Simulation summary

Calculations on an O atom (bonded to 1 In and 2 Ga; 2.79 Å from the defect) at an O vacancy holding two H (charge +2; as one H on metal and a hydroxyl; the missing O was bonded to 1 In, 1 Ga and 2 Zn; nearest metals Ga at 1.8 Å, In at 2.1 Å, Zn at 2.4 Å, Zn at 2.5 Å and In at 3.5 Å) in a-InGaZnO<sub>4</sub> cooled at a rate of 270 × 10¹² K/s with DFT-r2SCAN (remark: not checked against measurements; a learned potential made the glass; without the cell's charged background, about 0.2 eV higher per unit of positive charge; with the core hole its sign may differ) yield an initial-state O 1s binding-energy shift (relative to its element's mean in the defect-free film) of 0.90 eV and an initial-state O 1s binding-energy shift (relative to the same atom without the defect) of 0.29 eV.

With one-shot HSE06 on r2SCAN+rVV10 orbitals and geometries, we obtain for a free-standing (100) film of 8 cation layers cut from rutile (P42/mnm) SnO2 (bare) (remark: not checked against measurements; a one-shot gap may be too wide; the k-mesh can miss a band edge) an electron affinity (from the bulk band edge, mean of both faces) of 6.39 eV.

Calculations on the dissociation of adsorbed Mo(NH<sub>2</sub>)I<sub>4</sub> into adsorbed Mo(NH<sub>2</sub>)I<sub>3</sub> and I on Mo/N-terminated β-Mo<sub>2</sub>N(001) with optB88-vdW//rev-vdW-DF2 (remark: the same calculation in rev-vdW-DF2 missed its lab check; no saddle, as the path falls straight to the products; the top lies below the separated reactants or products) yield an energy of the proposed path's top above the adsorbed reactant of -0.06 eV.

Calculations on the first transition state in the aqueous oxidation of the Si-Ge bond of SiH-Ge at a corner of a ten-atom cage cut from silicon and capped with H, as on a (111) face, with Si elsewhere (a cluster model of SiGe) by H2O2 (3 further explicit waters, etchant at 1 mol/L, multistep oxidation; at this point: Si-O forms and 2 H transfers) with B3LYP-D4/C-PCM yield a Si-Ge distance (bond to the leaving group) of 2.569 Å, a magnitude of the imaginary frequency of 510 cm-1, a Si-O distance (forming bond) of 1.963 Å and an angle between the forming bond and the bond to the leaving group of 176 degrees.

Calculations on S in place of N at the 180° domain wall on (11-20) in wurtzite AlN (the armchair inversion boundary, charge +1, one defect per 107 Å² of wall, wall moving held flat) with LDA on r2SCAN+rVV10 geometries (remark: not checked against measurements; uncorrected for its images' field, which can attract the wall) yield a barrier for the wall to step through the defect (easier direction) of 1.900 eV, a barrier for the wall to step through the defect (harder direction) of 1.900 eV, a highest overall climb for the wall to pass the defect (easier direction) of 2.209 eV and a highest overall climb for the wall to pass the defect (harder direction) of 2.209 eV.

Calculations on an inhibitor layer of phenylphosphonic acid (bound by PhPO3H2 → PC6H6O3* + ½ H2) on bare Mo(110) (1.54 nm² cell) with r2SCAN+rVV10 (remark: this method missed its lab check on layers' densities and losses) yield a reaction energy per added molecule (from 0 to 0.7 per nm²) of -5.24 eV, a reaction energy per added molecule (from 0.7 to 1.3 per nm²) of -5.35 eV, a reaction energy per added molecule (from 1.3 to 2 per nm²) of -5.62 eV and a reaction energy per added molecule (from 2 to 2.6 per nm²) of -1.59 eV.

Calculations on Li/Hf co-substituted wurtzite GaN with cation-site fractions of 8.33% Li and 16.7% Hf (fully relaxed, single Ga<sub>36</sub>Hf<sub>8</sub>Li<sub>4</sub>N<sub>48</sub> SQS, single domain) with DFT-PBEsol (remark: not checked against measurements) yield a piezoelectric constant e33 of 1.56 C/m², a piezoelectric constant e31 of -0.42 C/m², a piezoelectric constant e15 of -0.28 C/m² and a piezoelectric constant e31,f of a clamped film of -1.07 C/m².

With r2SCAN+rVV10, we obtain for a short-circuited Ni(111)/Hf<sub>0.5</sub>Zr<sub>0.5</sub>O<sub>2</sub>(111)/Ni(111) capacitor with the film in the ferroelectric Pca2_1 phase (6 cation planes thick, ordered alloy, fcc Ni strained to fit the film, abrupt single-domain model, polarization counted from cubic fluorite, at the interface that the polarization points toward) (remark: not checked against measurements) an areal density of contacts from the film's Zr to the electrode's Ni of 17.7 per nm², a shortest length of contacts from the film's Zr to the electrode's Ni of 2.88 Å and a mean length of contacts from the film's Zr to the electrode's Ni of 3.09 Å.